Simulation summary

| crystal | symmetry | system | theory | minimum Ta–Ta nearest-neighbor distance [Å] | shortest Ta–W distance [Å] | minimum W–W nearest-neighbor distance [Å] |
|---|---|---|---|---|---|---|
| W | Im-3m | tantalum atoms randomly occupying tungsten lattice sites, c = 25.0/100 per lattice site | DFT (PBEsol) | 2.73 | 2.70 | 2.68 |